Task: estimate the DFT-r2SCAN result for CdSe in R3m (-2% uniaxial strain along [1-100]).
Answer: energy relative to the unstrained cell 1.503 meV/atom and uniaxial stress, positive in tension -0.816 GPa

Task: estimate the DFT-r2SCAN result for InAl2P3 in I-4m2 (-1% biaxial strain in the (001) plane).
Answer: energy relative to the unstrained cell 1.736 meV/atom and mean in-plane stress, positive in tension -1.266 GPa

Task: estimate the SevenNet-0 (machine-learned potential) result for MoGeO2 in R-3m (-2% strain applied along the [11-20] axis).
Answer: energy relative to the unstrained cell 0.792 meV/atom and uniaxial stress, positive in tension -0.965 GPa

Task: estimate the rVV10 result for AlInPAs in Pmm2 (biaxially strained by +3% in the (001) plane, cell otherwise fixed).
Answer: energy relative to the unstrained cell 18.36 meV/atom and mean in-plane stress, positive in tension 3.703 GPa

Task: estimate the PET-OMAD-S (machine-learned potential) result for cubic antiperovskite PbSr3O (biaxially strained by +2% in the (110) plane, cell otherwise fixed).
Answer: energy relative to the unstrained cell 7.256 meV/atom and mean in-plane stress, positive in tension 2.082 GPa

Task: estimate the DFT-PBEsol result for Zn2AgAu2Ca in P-3m1 ((0001) in-plane biaxial strain of -1%) (remark: doubtful).
Answer: energy relative to the unstrained cell 1.667 meV/atom

Q: What does GFN1-xTB (tight binding) give for rock-salt lead selenide ((110) in-plane biaxial strain of -2.4%)?
A: The energy relative to the unstrained cell is 17.52 meV/atom and the mean in-plane stress, positive in tension is -4.653 GPa.

Q: What does BLYP give for zinc-blende boron phosphide in F-43m (uniaxially strained by +2% along [110], zero transverse strain)?
A: The energy relative to the unstrained cell is 5.357 meV/atom and the uniaxial stress, positive in tension is 6.933 GPa.

Q: What does DFT-HSE06 give for Cu3AsS4 in I-42m (+3% uniaxial strain along [100], other dimensions held)?
A: The energy relative to the unstrained cell is 5.064 meV/atom and the uniaxial stress, positive in tension is 2.884 GPa.

Q: What does DFT-PBEsol give for Mg2SnPbS2Se2 in Cm (-2% uniaxial strain along [001])?
A: The energy relative to the unstrained cell is 1.353 meV/atom and the uniaxial stress, positive in tension is -0.964 GPa.

Task: estimate the DFT-r2SCAN result for GaBP2 in P3m1 (+1% strain applied along the [1-100] axis).
Answer: energy relative to the unstrained cell 0.955 meV/atom and uniaxial stress, positive in tension 2.041 GPa

Task: estimate the AM05 result for AuRb5I4 in I4/mmm ((001) in-plane biaxial strain of +1.5%).
Answer: energy relative to the unstrained cell 1.399 meV/atom and mean in-plane stress, positive in tension 0.300 GPa